{"compound": "IrRh₅", "space_group": "C2/m, no. 12", "system": "(100)-oriented surface, slab thickness = 6.6 Å", "method": "RPBE", "workfunction [eV]": 4.65}
{"compound": "RuCu₂Al₆", "space_group": "P3̄m1, no. 164", "system": "(101̄0)-oriented surface, slab thickness = 3.5 Å", "method": "DFT-r2SCAN", "workfunction [eV]": 4.13}
{"compound": "MoGeSi", "space_group": "I4mm", "system": "(100) surface, 8.2 Å film", "method": "DFT-PBE", "workfunction [eV]": 4.71}
{"compound": "NbW2Mo2", "space_group": "Fmm2", "system": "(010) surface, 6.7 Å film", "method": "DFT-PBEsol", "workfunction [eV]": 4.82}